Computed values

| compound | symmetry | case | method | remark | result | experiment |
|---|---|---|---|---|---|---|
| HfTiO4 | P-4m2 | at 5 GPa | GLLB-SC | - | calculated E_g (direct) 4.501 eV | - |
| Ti2S3Se | P3m1 | - | vdW-DF-cx | - | near-Fermi-level density of states (DOS, window half-width ≈ 0.2 eV) 0.203 states/eV per atom | - |
| TaVO5 | P2_1/m, no. 11 | - | r²SCAN | - | unit-cell parameter a 3.916 Å; b lattice parameter 3.722 Å; lattice parameter c 12.40 Å; theoretical density 5.731 g/cm3; average distance from each atom to its closest neighbor 1.796 Å; lattice angle β of the conventional cell 90.09 degrees | - |
| VS2 | - | sheet, on the lattice of TaS2 | PET-OMat-S (machine-learned potential) | - | wavenumber of the lowest-lying optical phonon at the Brillouin zone centre (negative if imaginary) 109.6 cm^-1 | - |
| Li5Cr4CoO10 | R-3m, no. 166 | - | PBE+U | - | volume per atom 9.0 A^3/atom | - |
| wurtzite ZnSe | P63mc | +0.8% uniaxial strain along [0001] | LDA | - | calculated band gap E_g 1.48 eV | unstrained ZnSe (wurtzite, P63mc): band gap 2.8 eV (300 K, direct) |
| Bi2SSeTe | - | atomically thin sheet, strained +1.5% along both in-plane axes | r²SCAN | doubtful | ionization potential 6.27 eV | - |
| CdHgTe2 | P3m1, no. 156 | - | LDA | - | unit-cell parameter a 4.547 Å; lattice parameter c 7.459 Å; theoretical density 7.063 g/cm3; average distance from each atom to its closest neighbor 2.787 Å; shortest bond length from Hg to its first coordination sphere 2.791 Å; longest Hg–neighbour distance in the first coordination sphere 2.798 Å | - |